First-principles data

| compound | space group | system | theory | remark | substitutional energy [eV] |
|---|---|---|---|---|---|
| Ta₂CrRu | Fm-3m, #225 | ruthenium-site gold (Au_{Ru}), 1 out of 8 | TM | doubtful: it includes the strain energy of another functional's geometry | 2.20 |
| barium iridium trioxide (BaIrO₃) | C2/c, #15 | barium-site potassium (K_{Ba}) (10-fold site), 1 out of 6 | r²SCAN | - | 3.17 |
| CuNb2O6 | P-1 | Au substituting for Cu, 1 in 4 | TM | not the ground state; doubtful: it includes the strain energy of another functional's geometry | 1.63 |
| Sr₂MgTeO₆ | C2/m, #12 | oxygen-site chlorine (Cl_{O}) (5-fold site), 1 out of 24 | r2SCAN+rVV10 | doubtful: it includes the strain energy of another functional's geometry | 4.23 |
| Hf₃PTe₃ | P2₁/m, #11 | tellurium-site iodine (I_{Te}) (4-fold site), 1 out of 12 | r²SCAN | - | 0.27 |
| magnesium aluminium oxide spinel | - | magnesium-site tin (Sn_{Mg}), 1 out of 8 | PBEsol | doubtful: two programs disagree under PBEsol | 5.87 |
| Pt₃Al | P4/mbm, #127 | aluminum-site magnesium (Mg_{Al}), 1 out of 8 | HSE06 | - | 0.80 |
| Pd₂AuAl | P4/mmm, #123 | palladium-site cadmium (Cd_{Pd}), 1 out of 16 | HSE06 | doubtful: it includes the strain energy of another functional's geometry | 1.38 |